At the detailed balance with unit sticking on RPBE//rev-vdW-DF2 level, HF on Si-terminated hexagonal MoSi2(10-11) (remark: the same calculation in rev-vdW-DF2 missed its lab check on binding energies) shows a desorption rate constant at 200 °C, log10(k/s⁻¹) of 13.3, a desorption rate constant at 300 °C, log10(k/s⁻¹) of 13.3 and a desorption rate constant at 400 °C, log10(k/s⁻¹) of 13.3.
At the LDA on PBEsol geometries level, random substitution of silicon by boron in WSi2 (tungsten silicide) (I4/mmm) (concentration 18% on the silicon sublattice, 12.2 per 100 sites overall) shows a density of states at the Fermi level of 0.28 states/(eV atom).
According to PBEsol on r2SCAN+rVV10 geometries, La/Al co-doped SrTiO3 perovskite (1 La replacing Sr and 1 Al replacing Ti per 4 f.u.) ((001) thin film with +1% in-plane biaxial strain, most stable arrangement tested, P1 phase, a ≤ b in pseudocubic notation) (remark: this method missed its lab check; for one orientation of the dopants) has an ion-clamped dielectric constant in the a direction of 5.75, a clamped-ion permittivity along the b axis of 5.65 and a cc component of the high-frequency dielectric tensor ε_∞ of 5.74.
At the r2SCAN+rVV10//rev-vdW-DF2 level, CH3C(C)CCH adsorbed on Ru(0001) (remark: the same calculation in rev-vdW-DF2 missed its lab check) shows a formation energy relative to CH4(g) and H2(g) of 4.49 eV.
According to DFT (r2SCAN), Zn on Ni's site next to a vacancy of Ni in MnP-type NiSi (Pnma) (in the lowest form on its migration path) (remark: a rival form or path lies close; not checked against measurements) has a defect relaxation volume of 0.8 Å³.
According to r2SCAN molecular dynamics, a recoiling Si atom in Si (Fd-3m) (bonded to 4 Si, 144-atom cell at 0 K, kicked about 3° off [-2-1-1], 59° from pointing at a bonded neighbour, on a line that passes 0.8 Å from the Si atom 4.4 Å ahead, one trajectory after a recoil of 11.9 eV) (remark: from the last frame, without relaxing) has a number of silicon vacancies remaining of 1, a total number of atoms left in interstitial, off-lattice or antisite positions of 1, a like-atom replacement count of 1 and a distance between the initial and final positions of the primary knock-on atom (PKA) of 4.5 Å.
At the ωB97M-V//ωB97X-D3(BJ) level, the gas-phase dissociative ionization e⁻ + HfCp(OH)2 → Hf(OH)2⁺ + Cp + 2 e⁻ (remark: not checked against measurements) shows an E_th (thermochemical, 0 K) of 10.81 eV.
According to HSE06 on r2SCAN geometries, an H atom (neighbours In at 1.72 Å (which has 4 O), In at 2.18 Å (4 O); nearest O at 2.11 and 2.61 Å) at an O vacancy holding one H (charge 0; as H on metal; the missing O was bonded to 3 In and 1 Ga; nearest metals Ga at 1.6 Å, In at 2.3 Å, In at 2.5 Å, In at 3.6 Å and Ga at 3.8 Å) in non-crystalline In–Ga–Zn oxide with [In]:[Ga]:[Zn] = 3:1:1 (remark: not checked against measurements; a learned potential made the glass; it may ionize in a larger cell; this form is never the stable one in HSE06) has an isotropic ¹H HFCC of 80.7 MHz, a smallest-magnitude eigenvalue of the ¹H hyperfine matrix of 78.4 MHz, a ¹H HFCC (intermediate-magnitude principal component) of 79.0 MHz and a ¹H hyperfine coupling tensor principal component (largest in magnitude) of 84.8 MHz.
According to harmonic transition-state theory on rev-vdW-DF2, the reaction MoO2N* → MoO2* + N* on Mo/N-terminated β-Mo2N(001) (remark: this method missed its lab check on barriers) has a log10 k_fwd (s⁻¹) at 200 °C of 4.0, a log10 k_fwd (s⁻¹) at 300 °C of 5.6, a log10 k_fwd (s⁻¹) at 400 °C of 6.7 and a common logarithm of the rate constant of the back reaction in s⁻¹ per site, at 300 °C and unit coverages of 0.9.
According to PBE0-D3(BJ)//ωB97X-D3(BJ), the gas-phase dissociative electron attachment e⁻ + As(iPr)Cl2 → As(iPr)Cl + Cl⁻ (remark: not checked against measurements) has an E_th (thermochemical, 0 K) of -0.18 eV.
According to DFT-LDA, wurtzite Al0.67Sc0.33N doped with 8.33% B on the cation sites ((0001) film, in-plane biaxial strain +1%, a single quasi-random Al28Sc16B4N48 configuration) (remark: not checked against measurements) has a v_L along c at constant D of 7.96 km s⁻¹.
At the r2SCAN+SOC level, TiGeSb (P4/nmm) (r2SCAN structure) shows a ⟨v_F⟩ of 5.52 ×10⁵ m/s.
At the scalar-relativistic r2SCAN level, the isolated neutral Na–Cl diatomic system (lowest-energy state found, μ > 0 for Cl(δ+) polarity) shows a dipole moment with the atoms 0.125 Å apart of 3.94 D, a dipole moment with the atoms 0.15 Å apart of 3.94 D, a dipole moment with the atoms 0.2 Å apart of 4.07 D, a dipole moment with the atoms 0.25 Å apart of 4.31 D, a dipole moment with the atoms 0.3 Å apart of 4.74 D and a dipole moment with the atoms 0.35 Å apart of -0.38 D.
At the ωB97X-D3(BJ) level, gaseous SnCl4(SMe2)⁻ (doublet, anion of: tetrachloro(dimethyl sulfide)tin) shows a Hirshfeld charge of the tin atom of 0.33 e, a lowest Cl Hirshfeld atomic charge of -0.36 e, a maximum Cl partial atomic charge (Hirshfeld) of -0.28 e, a Hirshfeld charge on the dimethyl sulfide ligand of 0.01 e, a Hirshfeld spin population on the Sn atom of 0.40 and a min. Hirshfeld spin on one Cl atom of 0.05.
According to DFT (r2SCAN), an H atom (neighbours Ga at 1.60 Å (which has 3 O), In at 2.20 Å (5 O); nearest O at 2.62 and 2.69 Å) at an O vacancy holding two H (charge +2; as one H on metal and a hydroxyl; the missing O was bonded to 1 In and 2 Ga; nearest metals Ga at 1.7 Å, In at 2.2 Å, Ga at 2.5 Å, Zn at 3.0 Å and Ga at 3.5 Å) in InGaZnO4 (amorphous, low density, 5.53 g/cm³) (remark: such values missed their lab check, which had only other elements; a learned potential made the glass) has a quadrupolar coupling C_Q(²H) of 0.068 MHz and a η (EFG) of 0.15.
According to RPBE//r2SCAN+rVV10, the reaction C (adatom) + Ge (top layer) → C (top layer) + Ge (adatom) (incorporation of an adatom) on clean germanium-terminated silicon (001) surface, 2×1 (slab model with a 2.36 nm² lateral cell) (remark: not checked against measurements; includes a rearrangement of the surface) has an incorporation energy E_inc, negative for favourable incorporation of -1.42 eV.